DFT results

| Formula | Symmetry | System | Functional | Remark | Result |
|---|---|---|---|---|---|
| freestanding (100)-oriented antipolar Pbca HfO2 thin film with a thickness of 6 cation layers | - | uncapped and unpassivated, modeled in a 2×1 cell, hkl referred to a 10.0 × 5.2 × 5.0 Å unit cell | r2SCAN+rVV10 | the same calculation in HSE06 missed its lab check; the k-mesh can miss a band edge | bulk-referenced ionization potential (average of the two surfaces) 8.68 eV |
| coherent epitaxial Ta layer on a one-monolayer-thick MoS2 sheet | - | - | PBEsol | the same calculation in r2SCAN+rVV10 missed its lab check on wetting | incremental formation energy per atom of layer 1 vs. unstrained bulk metal (negative values indicate wetting) 1.81 eV; formation energy per atom of monolayer 2 relative to the unstrained bulk metal -0.02 eV; formation energy per atom of monolayer 3 relative to the unstrained bulk metal 0.12 eV; formation energy of the first monolayer per unit area, from the bulk metal and the bare substrate 3.39 J m⁻²; −E_ads per atom for the first monolayer, relative to free atoms (positive = bound) 7.13 eV |
| amorphous multicomponent oxide with In, Ga and Zn cations in a mole ratio of 4:1:1 | - | O atom (bonded to 4 In; 3.60 Å from the defect) at an O vacancy (charge 0; the missing O was bonded to 3 In and 1 Zn; nearest metals In at 1.9 Å, In at 2.0 Å, In at 2.4 Å, Zn at 2.7 Å and Ga at 3.6 Å) | r2SCAN | such values missed their lab check; a learned potential made the glass; it may ionize in a larger cell | ¹⁷O quadrupolar coupling constant C_Q 0.89 MHz; asymmetry parameter of the nuclear quadrupole interaction 0.65 |
| gaseous HfCl3(dmp) | - | name: trichloro(3-dimethylaminopropyl)hafnium | ωB97M-V without VV10//ωB97X-D3(BJ) | not checked against measurements | mean static electronic polarisability 22.0 Å^3 |
| interstitial H in amorphous InGaZnO4 (cooled at 3 K/ps) | - | mean over 3 sites with 1 In around the site, Fermi level at the conduction band minimum, against ½H2 | HSE06 | a learned potential made the glass; not checked against measurements | energy of formation at charge -1, taking only the hydride form for charge -1 1.40 eV |
| gas-phase dissociative attachment (e + C2F5 → CF2⁻ + CF3) | - | parent molecule: pentafluoroethyl radical | CCSD(T)//ωB97X-D3(BJ) | not checked against measurements | minimum energy thermochemically required for the reaction at 0 K 2.23 eV |
| extra Al atom in OSG (SiCOH) in which one quarter of the bridges are CH2 | - | charge state +2, E_F at midgap, averaged over the lowest-energy site of each cell | r2SCAN | not checked against measurements; the glass is a bond-switching model | solution energy relative to bulk Al 4.24 eV; insertion energy relative to an isolated Al atom 0.65 eV |
| a free-standing (001) film of 6 cation layers cut from polar orthorhombic (Pca21) HfO2 | - | polar axis c, 1×2 cell, with 2 × (OH⁻ added on the positive face and H⁺ added on the negative face), doped with 1 Ca for Hf and 1 O vacancy per 52 Å² cell, dopants in the outermost cation layer at the polarization's positive face | r2SCAN+rVV10 | not checked against measurements; sensitive to the arrangement of H | doping-induced change in the vacuum level difference (positive polar surface minus negative polar surface) 0.81 eV |
| insertion channel of the gas-phase SiH2 + ZrF4 reaction leading to Zr(SiH2F)F3 | - | - | ωB97M-V//ωB97X-D3(BJ) | this method missed its lab check on transition metals' reaction enthalpies | enthalpy of reaction at 298 K -106.4 kJ mol⁻¹; ΔG_rxn (100 °C, 1 bar) -58.0 kJ mol⁻¹; ΔG_rxn (200 °C, 1 bar) -44.1 kJ mol⁻¹; ΔG_rxn (300 °C, 1 bar) -30.1 kJ mol⁻¹; ΔG_rxn (400 °C, 1 bar) -16.1 kJ mol⁻¹ |
| CH2OH* → CH2* + OH* on Si-terminated IrSi(011) (lattice parameters b < a < c) | - | - | rev-vdW-DF2 | this method missed its lab check | forward barrier E_a,fwd, referenced to the adsorbed reactant 0.10 eV |
| the gas-phase dissociation OtBu⁺ (rearranged) → Me2CO⁺ + CH3 | - | parent molecule: tert-butoxyl radical | ωB97M-V//ωB97X-D3(BJ) | not checked against measurements | 0 K dissociation energy 3.82 eV |
| layered hexagonal (held flat) ZnO with Mg on 33.3% of the cation sites | - | clamped to the wurtzite phase's (0001) plane at -1% biaxial strain, one quasi-random Zn32Mg16O48 cell | r2SCAN+rVV10 | - | effective coordination number of zinc 3.3; average length of bonds to Zn 1.895 Å; effective coordination number of magnesium 3.9; average length of bonds to Mg 1.926 Å; effective coordination number of oxygen 3.5; average length of bonds to O 1.905 Å |
| amorphous multicomponent oxide with In, Ga and Zn cations in a mole ratio of 1:1:4 | - | Ga atom (bonded to 5 O; 3.39 Å from the defect) at an O vacancy (charge 0; the missing O was bonded to 1 Ga and 3 Zn; nearest metals Zn at 1.5 Å, Ga at 1.6 Å, Zn at 2.2 Å, Zn at 2.6 Å and Zn at 2.8 Å) | HSE06 on r2SCAN geometries | such values missed their lab check; a learned potential made the glass; includes a lasting rearrangement of the glass | quadrupole interaction constant C_Q of the ⁷¹Ga nucleus -20.4 MHz |
| O vacancy with added NH near the interface of amorphous Al2O3 on amorphous InGaZnO4 | - | in the amorphous InGaZnO4, 2.4 Å away from interface 1 | HSE06 | one site in one model | net magnetic moment (spin only) in charge state 0 0.00 μ_B |
| clean (111) surface of copper | - | bis(ethylcyclopentadienyl)ruthenium adsorbed on a full inhibitor layer of hexafluoroacetylacetone (enol) (bound by Hhfac → C5HO2F6* + ½ H2; 2.7 per nm²), less one molecule per cell,, in-plane cell area 1.48 nm² | optB88-vdW//r2SCAN+rVV10 | not checked against measurements; the inhibitors move aside, over an unknown barrier | molecular adsorption energy (negative if bound) -1.51 eV |
| alpha-Al2O3 | R-3c | Y on Al's site next to interstitial H, charge -1, C3 symmetry, local vibrational mode: the highest of 2, an asymmetric Al-H-Y stretch | r2SCAN | rough, as the stretch pulls hard on its neighbours | harmonic vibrational frequency 2470 cm^-1; harmonic frequency with the defect's H replaced by D 1758 cm^-1 |
| clean (110) surface of molybdenum | - | reaction SiH3(NiPr2) → SiH2(NiPr2)* + H* (SiH3(NiPr2) = (diisopropylamino)silane) at a full inhibitor layer of aniline (bound by aniline → C6H6N* + ½ H2; 2.6 per nm²), cell footprint 1.54 nm², gas pressure set to 10 Pa | transition-state theory on r2SCAN+rVV10 | not checked against measurements; a product has no bond to the surface, and might desorb; other bonds change too; with estimated vibrations | log10 of the site-normalized net reaction rate in s⁻¹ at 150 °C, with competing channels neglected -12.3; log10 of the site-normalized net reaction rate in s⁻¹ at 250 °C, with competing channels neglected -10.3; log10 of the site-normalized net reaction rate in s⁻¹ at 350 °C, with competing channels neglected -8.9 |
| Ti_W+V_S defect complex in free-standing 2H-WS2 single layer | - | - | r2SCAN+rVV10 | not checked against measurements | formation energy when neutral (from hcp Ti, bcc W and α-S) 2.41 eV |
| 3-cation-layer brookite TiO2(001) slab in vacuum | - | Miller indices referred to a 9.2 × 5.4 × 5.1 Å cell, clean surface | HSE06 on r2SCAN+rVV10 geometries | not checked against measurements; it may have no barrier to the lower form; only metastable | surface energy per unit area (mean of both faces) 1.19 J m⁻²; absolute difference in E_vac between the top and bottom surfaces 0.00 eV |
| amorphous SiO2 surface with 4.1 OH groups per square nanometer | - | reaction O-H* + SiHCl3 → O-SiCl3* + H2 (first ligand exchange), A_cell = 1.45 nm² | transition-state theory on HSE06-D3(BJ)//r2SCAN+rVV10 with a ωB97M-V cluster correction | r2SCAN+rVV10 missed its lab check on barriers; one patch of a glass that a learned potential made | log_10 k(300 °C) for barrier crossing by the adsorbed reactant (k in s⁻¹) -0.6; log_10 k(400 °C) for barrier crossing by the adsorbed reactant (k in s⁻¹) 1.2 |
| the asymmetric 66° grain boundary (3 -2 5)/(-4 -1 5) in MnP-type NiSi | - | - | RPBE | not checked against measurements; a lower structure may exist; may depend on the cell's size | GB energy 0.95 J m⁻² |
| ZrO2 | P42/nmc | interstitial Ag, in the growth that favours it most, with chemical potentials relative to the elements of 0 eV for Ag | r2SCAN with HSE06 band edges | a lower state may be missing; an unsure finite-size correction; not checked against measurements | defect formation energy ΔH_D,q (q = +4, E_F = E_V) -2.01 eV |
| the gas-phase reaction ZrCl3(OEt) → ZrCl3(OH) + C2H4 | - | - | r2SCAN-D4//PBE0-D3(BJ) | not checked against measurements | reaction enthalpy at 298 K 80.3 kJ mol⁻¹ |
| process e⁻ + MoO(OH) → MoO⁻ + OH (DEA, gas phase) | - | - | B2GP-PLYP-D3(BJ)//ωB97X-D3(BJ) | not checked against measurements; a ground state's spin is unsure | minimum energy thermochemically required for the reaction at 0 K 3.98 eV |